Simulation summary

r2SCAN predicts that HfNi5 [P6/mmm] has a formation enthalpy of -0.3 eV per atom. r2SCAN gives ZnPt3O4 [Cmmm] (no spin) a formation enthalpy of -0.7 eV per atom. r2SCAN gives Li3Eu3Pb2Bi [P-6m2] a formation enthalpy of -0.7 eV per atom. r2SCAN gives KPbIF4 [I4mm] a formation enthalpy of -2.2 eV per atom. rev-vdW-DF2 predicts that Pb$_2$Bi$_2$O$_4$S [P2/m] has a formation enthalpy of -1.0 eV per atom. r2SCAN+U predicts that Na$_3$MnO$_4$ [Pmn2$_1$] has a formation enthalpy of -1.8 eV per atom. r2SCAN predicts that Ta$_2$CoBe$_3$ [P6$_3$/mmc] has a formation enthalpy of -0.2 eV per atom. r2SCAN gives Mn$_2$Fe$_2$NiIr$_3$ [P4mm] a formation enthalpy of -0.3 eV per atom. HSE06 predicts that Li2MgS2 [P-4m2] has a formation enthalpy of -1.4 eV per atom. r2SCAN gives EuB$_2$O$_2$F$_4$ [C2] a formation enthalpy of -3.1 eV per atom. r2SCAN predicts that Rb4BaCdO4 [Cmc21] has a formation enthalpy of -1.5 eV per atom. PBE predicts that EuMgPd$_2$ [Fm-3m] has a formation enthalpy of -0.6 eV per atom. r2SCAN predicts that Cs$_3$LuF$_6$ [P2$_1$/c] has a formation enthalpy of -3.5 eV per atom. r2SCAN+U predicts that Na2Ga2Al2O7 [P1] (no spin) has a formation enthalpy of -2.6 eV per atom. r2SCAN gives RbAgPd$_2$F$_6$ [R32] a formation enthalpy of -1.7 eV per atom. r2SCAN gives Na$_2$PtO$_2$ [Immm] a formation enthalpy of -1.2 eV per atom.